Calculated properties

With LDA, we obtain for a 2D sheet of Br2ClIn [C2, monoclinic] (2-layer slab) an E_vac − E_CBM of 4.80 eV.

With PBEsol, we obtain for Cl substituting for C in Mo2GaC MAX phase [P63/mmc] (1 in 8) a D(E) averaged from about 0.4 eV below to about 0.4 eV above EF of 0.574 states/eV per atom.

Calculations on GaNiV4 [Cmmm, orthorhombic] with SevenNet-0 (machine-learned potential) yield a volume per atom of 13.4 Å³/atom.

Calculations on Au2In3PtY3 [P-62m, hexagonal] with MACE-MPA-0 (machine-learned potential) yield a bulk modulus K of 91 GPa.

With r2SCAN, we obtain for an arsenic-for-oxygen substitution in AlBBaF2O3 [P-62c, hexagonal] (1 in every 18 substituted) a ΔE_sub of 8.51 eV.

With MACE-MPA-0 (machine-learned potential), we obtain for Mn substituting for Os in OsHCl6 [C2/m] (1 in 4) (remark: doubtful: it includes the strain energy of another functional's geometry) a ΔE_sub of -1.21 eV.

Calculations on the (001) surface of BaCuGa2 [Cmcm] (10.6 Å film) with SOGGA yield a work function of 3.51 eV.

With MACE-MPA-0 (machine-learned potential), we obtain for Co4Pt6Ni2CuAu3 [P1] a formation enthalpy of 0.00 eV per atom.

With LC-ωPBE+SOC, we obtain for BaCu2GeS3Se [P1] a theoretical maximum bandgap in the neighbourhood of the Fermi energy of 6.543 eV and a theoretical highest occupied to lowest unoccupied eigenvalue gap of 6.543 eV.

With HSE06, we obtain for a sheet of CdSnSCl2 [Cmcm] (1 layer) (remark: doubtful: it includes the strain energy of another functional's geometry) a formation enthalpy of -0.91 eV per atom.

Calculations on a tantalum-for-niobium substitution in high-temperature tetragonal NbO5P (1 in every 4 substituted) with HSE06 (remark: doubtful: it includes the strain energy of another functional's geometry) yield a ΔE_sub of -0.47 eV.

Calculations on a neutral tellurium-on-sulfur antisite defect (site 3 of 3) in Ga2In2S3Te [P3m1, trigonal] (32-atom host supercell) with DSH yield a theoretical maximum bandgap in the neighbourhood of the Fermi energy of 1.628 eV and a theoretical highest occupied to lowest unoccupied eigenvalue gap of 1.628 eV.

Calculations on a neutral germanium-site vacancy (site 1 of 3) in Ge4Ir3La2Zn [C222, orthorhombic] (30-atom host supercell) with r2SCAN+SOC yield a D(E) averaged from about 0.4 eV below to about 0.4 eV above EF of 0.489 states/eV per atom.

With HSE06, we obtain for Sn substituting for Sb (site 3 of 4) in In3AlAs2Sb2 [Cm] (1 in 8) a theoretical highest occupied to lowest unoccupied eigenvalue gap of 0.000 eV.

With LDA, we obtain for the (10-10) surface of CuGaU [P63/mmc, hexagonal] (15.8 Å slab) a D(E) averaged from about 0.2 eV below to about 0.2 eV above EF of 1.544 states/eV per atom, a spin polarisation in the vicinity of the Fermi level of 30.18 % and a maximum spin magnetic moment on a single atom of 1.568 μB.

Calculations on Cd2Nb2O7 [C2/m] with HSE06 yield an optical absorption threshold at 10 per micron of 4.945 eV, an optical reflectivity at a wavelength of 589 nm of 10.78 %, an index of refraction at 589 nm of 1.978, an Im(ñ) at 589 nm of 0.000, an index of refraction at 193 nm of 2.316 and an Im(ñ) at 193 nm of 0.749.